Formula  Symmetry  Case  Theory  Remark  Result
GaNi$_{4}$Sc  Cmmm, #65  -  SevenNet-0 (machine-learned potential)  without LO-TO splitting  top optical phonon 366 cm⁻¹
germanium monohydride  P$\bar{3}$m1, #164  -  r2SCAN+rVV10  -  density 3.600 g/cm³; mean distance to the nearest neighbour 1.535 Å; lattice constant a 4.011 Å; lattice constant c 4.876 Å; mean distance from the Ge site to its first shell of neighbours 1.535 Å
Zn$_{3}$Au$_{2}$  R$\bar{3}$m, #166  in the Pd$_{2}$Zn$_{3}$ lattice  rMS-RPBEl  -  density of states within about 0.2 eV of the Fermi level 0.213 states/eV per atom
NiGaLa$_{2}$B$_{2}$N$_{2}$  P$\bar{4}$m2, #115  -  GGA-PBEsol  -  calculated band gap 0.00 eV
Pd$_{2}$ZrSr  P4/mmm, #123  biaxial ε$_{∥}$ = -1.5%, (001) plane  rSCAN  -  density of states within about 0.2 eV of the Fermi level 0.631 states/eV per atom; mean Fermi velocity 4.285 10⁵ m/s
GaRe$_{3}$  Fm$\bar{3}$m, #225  -  HSE  -  bulk modulus 330 GPa
In$_{2}$C$_{3}$N$_{6}$  R32, #155  -  GGA-PBEsol  -  bulk modulus 92 GPa
Mn3N  P6322  -  GGA-PBEsol  not the ground state  lowest optical phonon at the zone centre (negative if imaginary) 153.0 cm⁻¹
Zn$_{2}$Cu$_{4}$SiGeS$_{8}$  Pm, #6  in the Cu$_{4}$Cd$_{2}$SiGeS$_{8}$ lattice  HSE  -  calculated smallest direct gap 1.871 eV
Al$_{4}$Ag  R$\bar{3}$m, #166  uniaxial strain ε = +1% along [11$\bar{2}$0]  HSE  -  volume 16.6 Å³ per atom
Al$_{2}$AgCuCo$_{4}$  Cmmm, #65  biaxial ε$_{∥}$ = +3%, (001) plane  mBEEF  -  density of states within about 0.2 eV of the Fermi level 0.389 states/eV per atom; spin polarisation near the Fermi level -10.11 %; largest spin moment on one atom 1.598 μB
AlGaScN$_{3}$  P3m1, #156  -  PET-MAD-S 1.6 (machine-learned potential)  -  elastic constant C44 125.4 GPa; Poisson's ratio (Hill average) 0.239; longitudinal speed of sound in a polycrystal 9.086 km/s; transverse speed of sound in a polycrystal 5.323 km/s; elastic Debye temperature 826.0 K